Experimentally, Co (fcc, Fm-3m) has a work function of 5 eV. When the (221) cubic Co surface (space group Fm-3m) (vicinal to (111), no surface reconstruction) is calculated with LDA on rescaled PBEsol geometries (remark: not checked against measurements), the work function is 5.03 eV.
Experimentally, TiN (Fm-3m) has a work function of 3.74 eV. We ran r2SCAN+rVV10 on rescaled PBEsol geometries on the (375) cubic TiN surface (space group Fm-3m) (unreconstructed vicinal of Ti-terminated (111), edge termination lowest in energy in PBEsol at midpoint chemical potentials, minimum coordination 3 (on Ti), Δn_N = +1 per period relative to crystal and terraces) (remark: not checked against measurements; run without spin, though a magnetic state lies lower) and found that its work function is 4.00 eV.
When the (13 11 -1) surface of cubic Rh (space group Fm-3m) (vicinal to (110), no surface reconstruction) is calculated with RPBE on rescaled PBEsol geometries (remark: not checked against measurements), the work function is 4.41 eV.